First-principles data

At the PBEsol ΔSCF on r2SCAN+rVV10 geometries level, a surface Ti atom (bonded to 10 Si, and to Ru of the adsorbate; 2.1 Å below the adsorbate-free surface's top heavy atom) beside reacted RuO4 (split into O3Ru (on Si and Ti) and O (on Si and Ti)) on clean C54-TiSi2(001) (at a coverage of 0.64/nm²) (remark: its lab check passed, but had no case like this; the thin slab distorts; the surface is metastable, as it has a lower form; other products may be lower) shows a titanium 2p3/2 core-electron binding energy shift (ΔCEBE) from the same level in the substrate of 0.33 eV.

At the r2SCAN ΔSCF on r2SCAN+rVV10 geometries level, a surface Ti atom (bonded to 5 N, and to S of the adsorbate; 0.1 Å below the adsorbate-free surface's top heavy atom) beside intact adsorbed thiophene on pristine TiN (100) facet (at a coverage of 0.86/nm²) (remark: its lab check passed, but had no case like this) shows a titanium 2p3/2 core-electron binding energy shift (ΔCEBE) from the same level in the substrate of 0.13 eV, a Ti 2p3/2 CLS in the initial-state approximation, relative to the substrate peak of 0.17 eV and a relaxation contribution to the Ti 2p3/2 chemical shift with respect to the substrate peak of -0.04 eV.